Computed values

| compound | space group | case | observed | method | result |
|---|---|---|---|---|---|
| Sc5Rh3 | P63/mcm, no. 193 | - | - | r2SCAN | density ρ 5.89 g cm⁻³; cohesive energy (E_coh) 5.34 eV per atom; density of states at the Fermi level 0.952 per eV per atom |
| La4SiO2 | Cmcm, no. 63 | - | - | r2SCAN | density ρ 6.44 g cm⁻³; ΔE vs. competing phases 58 meV atom⁻¹; cohesive energy (E_coh) 5.68 eV per atom; density of states at the Fermi level 0.38 per eV per atom |
| LiHf3S6 | P-3m1, no. 164 | - | - | r²SCAN+rVV10 | density ρ 6.04 g cm⁻³; ΔE vs. competing phases 17 meV atom⁻¹; cohesive energy (E_coh) 5.79 eV per atom; density of states at the Fermi level 0.26 per eV per atom |
| MgZr4N5 | C2/m, no. 12 | - | - | r2SCAN | density ρ 6.47 g cm⁻³; ΔE vs. competing phases 29 meV atom⁻¹; cohesive energy (E_coh) 6.65 eV per atom; density of states at the Fermi level 0.25 per eV per atom |
| Mg4TeSe3 | R3m, no. 160 | - | - | r2SCAN | density ρ 3.42 g cm⁻³; ΔE vs. competing phases 24 meV atom⁻¹; cohesive energy (E_coh) 3.43 eV per atom |
| Hf2ZrGeO8 | I-42m, no. 121 | - | - | r2SCAN | density ρ 8.26 g cm⁻³; ΔE vs. competing phases 11 meV atom⁻¹; cohesive energy (E_coh) 7.04 eV per atom |
| CaMg2NiGe3 | C2/m, no. 12 | - | - | r2SCAN | density ρ 4.60 g cm⁻³; ΔE vs. competing phases 77 meV atom⁻¹; cohesive energy (E_coh) 3.51 eV per atom; density of states at the Fermi level 0.28 per eV per atom |
| Mg2PtO4 | Imma | - | - | r2SCAN | density ρ 6.60 g cm⁻³; ΔE vs. competing phases 11 meV atom⁻¹; cohesive energy (E_coh) 4.92 eV per atom |
| SrZrN2 | R-3m, no. 166 | - | - | r2SCAN | density ρ 5.89 g cm⁻³; ΔE vs. competing phases -85 meV atom⁻¹; cohesive energy (E_coh) 5.83 eV per atom |
| SmPt3H3 | P63/mmc, no. 194 | - | - | HSE06+D3 | density ρ 15.63 g cm⁻³; ΔE vs. competing phases -19 meV atom⁻¹ |
| K2MgTe2 | Ibam, no. 72 | - | - | r2SCAN | density ρ 3.14 g cm⁻³; ΔE vs. competing phases -24 meV atom⁻¹; cohesive energy (E_coh) 2.84 eV per atom |
| K2ZnSnTe4 | I-42m, no. 121 | - | - | r²SCAN+rVV10 | density ρ 4.93 g cm⁻³; ΔE vs. competing phases -8 meV atom⁻¹; cohesive energy (E_coh) 2.90 eV per atom |
| KCuSe2 | P4/mbm, no. 127 | nonmagnetic calculation | - | rev-vdW-DF2 | density ρ 4.24 g cm⁻³ |
| Sr3Al2As4 | C2/c, no. 15 | - | density 4.259 g/cm³ (monoclinic, 200 K, from X-ray cell) | r2SCAN | density ρ 4.21 g cm⁻³; ΔE vs. competing phases -39 meV atom⁻¹; cohesive energy (E_coh) 3.84 eV per atom |
| O3-NaScO2 | - | - | - | r2SCAN | density ρ 3.56 g cm⁻³; ΔE vs. competing phases -195 meV atom⁻¹; cohesive energy (E_coh) 5.81 eV per atom |
| Sb3O4F | P2/c, no. 13 | - | - | r2SCAN | density ρ 5.64 g cm⁻³; ΔE vs. competing phases 15 meV atom⁻¹; cohesive energy (E_coh) 4.06 eV per atom |